Computed values

We ran r2SCAN and r2SCAN+rVV10 on Bi1 Ca2 Mg1 Sb1 [Cmc2_1, no. 36] and found that its static permittivity is 19.5. When Co1 F4 Ni1 [Cmmm, no. 65] is calculated with r2SCAN+U, the rms displacement along one axis at 0 K (Ni) is 0.040 Å, the rms displacement along one axis at 0 K (Co) is 0.041 Å and the rms displacement along one axis at 0 K (F) is 0.062 Å. We ran r²SCAN on NbO(PO4) [P4/n] (at 300 K) and found that its lattice thermal conductivity within one 100 nm grain (a) is 7.9 W/(m K), its lattice thermal conductivity within one 100 nm grain (b) is 7.9 W/(m K) and its lattice thermal conductivity within one 100 nm grain (c) is 4.7 W/(m K). We ran HSE06+SOC on holes in MnP4 [Cc] and found that its Seebeck coefficient at 300 K (doping 1e+18 per cm³) is 557 μV/K, its Seebeck coefficient at 300 K (doping 1e+19 per cm³) is 360 μV/K, its Seebeck coefficient at 300 K (doping 1e+20 per cm³) is 173 μV/K and its Seebeck coefficient at 300 K (doping 1e+21 per cm³) is 65 μV/K.